Computed values

We ran r²SCAN on NiSbS(001) surface (No. 198) (11.7-Å-thick slab) and found that its density of states within about 0.2 eV of the Fermi level is 0.386 states/eV per atom. When Ir(110) surface (16.3-Å-thick slab) is calculated with r²SCAN, the density of states within about 0.2 eV of the Fermi level is 1.138 states/eV per atom. When a 2D sheet of TiSSe (No. 186) (4-layer) is calculated with PBE+D3(BJ), the density of states within about 0.2 eV of the Fermi level is 0.255 states/eV per atom. When the (0001) surface of 4H-Ag (P63/mmc) (7.0 Å film) is calculated with PBE+D4 (remark: doubtful: the k-mesh, or the interpolation on it, may be too coarse), the density of states within about 0.2 eV of the Fermi level is 0.303 states/eV per atom. When PdAu3 (I4/mmm) is calculated with PBEsol, the density of states within about 0.2 eV of the Fermi level is 0.326 states/eV per atom and the mean Fermi velocity is 9.147 10⁵ m/s. When Hf2ZrC3 (No. 164) is calculated with WC, the density of states within about 0.2 eV of the Fermi level is 0.143 states/eV per atom. When a thin (10-10)-oriented layer of Nb2C (~8 Å thick) is calculated with PBEsol, the density of states within about 0.2 eV of the Fermi level is 0.872 states/eV per atom. When fluorite-type NiSi2(111) surface (6.2-Å-thick slab) is calculated with LDA, the density of states within about 0.2 eV of the Fermi level is 0.441 states/eV per atom. We ran PBE on RuNiGe2 (No. 4) (remark: doubtful) and found that its density of states within about 0.2 eV of the Fermi level is 0.193 states/eV per atom. When Y2Re2AlSb (Amm2) is calculated with PBEsol, the density of states within about 0.2 eV of the Fermi level is 0.686 states/eV per atom. When FeB(001) surface (No. 62) (7.9-Å-thick slab) is calculated with PBEsol, the density of states within about 0.2 eV of the Fermi level is 0.664 states/eV per atom, the spin polarisation near the Fermi level is -47.08 % and the largest spin moment on one atom is 1.790 μB. We ran PBE on YRuBi(110) surface (No. 216) (11.8-Å-thick slab) and found that its density of states within about 0.2 eV of the Fermi level is 1.209 states/eV per atom. We ran PBE on TiTaRu2(110) surface (No. 123) (8.7-Å-thick slab) and found that its density of states within about 0.2 eV of the Fermi level is 0.733 states/eV per atom. When a thin (010)-oriented layer of TiSi (thickness ~8 Å, Ta replacing the outermost Ti atoms) is calculated with PBE, the density of states within about 0.2 eV of the Fermi level is 0.679 states/eV per atom. When hexagonal MnTe(10-10) surface (7.3-Å-thick slab) is calculated with PBE (remark: not the ground state), the density of states within about 0.2 eV of the Fermi level is 0.598 states/eV per atom, the spin polarisation near the Fermi level is 14.07 % and the largest spin moment on one atom is 3.811 μB. When WRuO4 (Cmmm) is calculated with PBEsol, the density of states within about 0.2 eV of the Fermi level is 0.461 states/eV per atom. When orthorhombic PdSi(001) surface (15.2-Å-thick slab) is calculated with PBEsol, the density of states within about 0.2 eV of the Fermi level is 0.374 states/eV per atom. When a thin (10-10)-oriented layer of Pd (thickness ~9 Å, Rh replacing the outermost Pd atoms) is calculated with WC (remark: doubtful), the density of states within about 0.2 eV of the Fermi level is 2.021 states/eV per atom. When B33 ZrNi (Cmcm) is calculated with r²SCAN, the density of states within about 0.2 eV of the Fermi level is 0.574 states/eV per atom and the mean Fermi velocity is 3.513 10⁵ m/s. When TaSiC2(10-10) surface (No. 186) (5.6-Å-thick slab) is calculated with PBE, the density of states within about 0.2 eV of the Fermi level is 0.405 states/eV per atom. When B20 AlPt (No. 198) is calculated with revPBE (remark: doubtful), the density of states within about 0.2 eV of the Fermi level is 0.172 states/eV per atom. We ran PBE on Fe3Co2Ni (No. 164) and found that its density of states within about 0.2 eV of the Fermi level is 1.238 states/eV per atom, its spin polarisation near the Fermi level is -75.83 %, its shear modulus (Hill average) is 38.30 GPa, its Young's modulus (Hill average) is 107.4 GPa, its elastic constant C11 is 307.7 GPa and its elastic constant C12 is 145.3 GPa. When WNi(110) surface (No. 123) (11.3-Å-thick slab) is calculated with LDA (VWN) (remark: doubtful), the density of states within about 0.2 eV of the Fermi level is 0.922 states/eV per atom. When the (100) surface of InBi (P4/nmm) (14.7 Å film) is calculated with PW91 (remark: doubtful), the density of states within about 0.2 eV of the Fermi level is 0.501 states/eV per atom. When Pt2GeSi(100) surface (No. 31) (7.2-Å-thick slab) is calculated with PBEsol, the density of states within about 0.2 eV of the Fermi level is 0.406 states/eV per atom. When MnFe2Co2(001) surface (No. 12) (8.9-Å-thick slab) is calculated with PBEsol, the density of states within about 0.2 eV of the Fermi level is 1.083 states/eV per atom, the spin polarisation near the Fermi level is 2.39 % and the largest spin moment on one atom is 2.659 μB. When a 2D sheet of SnCuO2 (No. 99) (1L) is calculated with LDA (remark: doubtful), the density of states within about 0.2 eV of the Fermi level is 0.256 states/eV per atom. We ran rev-vdW-DF2 on ZrTaCN (No. 156) and found that its density of states within about 0.2 eV of the Fermi level is 0.217 states/eV per atom and its mean Fermi velocity is 5.315 10⁵ m/s. We ran vdW-DF-cx on CaGa(100) surface (No. 63) (7.9-Å-thick slab) and found that its density of states within about 0.2 eV of the Fermi level is 0.566 states/eV per atom. We ran PBEsol on FeCoB2(010) surface (No. 26) (7.8-Å-thick slab) and found that its density of states within about 0.2 eV of the Fermi level is 0.780 states/eV per atom, its spin polarisation near the Fermi level is -27.15 % and its largest spin moment on one atom is 1.977 μB. When In (Im-3m) is calculated with MS2, the density of states within about 0.2 eV of the Fermi level is 0.470 states/eV per atom and the mean Fermi velocity is 15.11 10⁵ m/s. When HfTaNbC3(100) surface (No. 44) (9.5-Å-thick slab) is calculated with r2SCAN+SOC, the density of states within about 0.2 eV of the Fermi level is 0.304 states/eV per atom.